Calculated properties

Crystal; Case; Theory; Remark; Maximum ALD window temperature in a 50–400 °C scan [°C]
thermal ALD of Ir on Ir(100) from Ir(EtCp)(chd), then H2; doses: 10 Pa for 2 s then 100 Pa for 10 s, with 5 s purges, chd: 1,3-cyclohexadiene; a mean-field microkinetic model on r²SCAN+rVV10//rev-vdW-DF2 (worse than guessing on published processes); "this model missed its lab check; the model has no sink for the precursor's carbon, so any that stays limits growth; no sign that the precursor is stable"; 400